crystal & symmetry & case & theory & remark & result \\
\hline
diamond cubic Si & Fd-3m & Au on Si's site next to C on Si's site, charge -1, spin 1, about C3v symmetry, nucleus: Si with 3 Si at 2.35 Å and 1 Au at 2.47 Å, 2.47 Å from the atom with the most spin, mean of 3 alike & DD-PBE0 on HSE06 geometries & - & ∫(ρ↑ − ρ↓) dV over the atom's Voronoi cell 0.243 electrons \\
quartz (silicon(IV) oxide) & P3_221 & vacancy–arsenic complex (v_Si–As_Si), charge 0, spin 1/2, about C1 symmetry, nucleus: Si with 4 O at 1.61 to 1.62 Å, 3.12 Å from the atom with the most spin & PBEsol on HSE06 geometries & - & ∫(ρ↑ − ρ↓) dV over the atom's Voronoi cell 0.000 electrons \\
monoclinic hafnium(IV) oxide & - & interstitial iron atom (Fe_i), charge +3, spin 3/2, about Ci symmetry, nucleus: Hf with 7 O at 2.02 to 2.24 Å and 1 Fe at 2.59 Å, 2.59 Å from the atom with the most spin, mean of 2 alike & hybrid DFT (HSE06) & - & ∫(ρ↑ − ρ↓) dV over the atom's Voronoi cell -0.006 electrons; atomic d spin population ρd (PAW sphere) -0.005 electrons \\
4H-carborundum & P6_3mc & vacancy–silicon complex (v_C–Si_C), 4H polytype, charge -1, spin 1/2, on the quasi-cubic site of C and the quasi-cubic site of C, about C1 symmetry, nucleus: Si with 4 C at 1.89 to 1.90 Å, 6.07 Å from the atom with the most spin & DD-PBE0 on HSE06 geometries & - & ∫(ρ↑ − ρ↓) dV over the atom's Voronoi cell 0.021 electrons \\
β-trisilicon tetranitride & - & vacancy–phosphorus complex (v_N–P_Si), charge +1, spin 1/2, on the N site with 3 Si at a mean 1.74 Å, about C1 symmetry, nucleus: P with 3 N at 1.68 Å, part of the defect and with the most spin & hybrid DFT (HSE06) & this charge is never the stable one & ∫(ρ↑ − ρ↓) dV over the atom's Voronoi cell 0.285 electrons; spin-up minus spin-down s occupation in the atom's PAW sphere 0.077 electrons; spin-up minus spin-down p occupation in the atom's PAW sphere 0.154 electrons; atomic d spin population ρd (PAW sphere) 0.004 electrons \\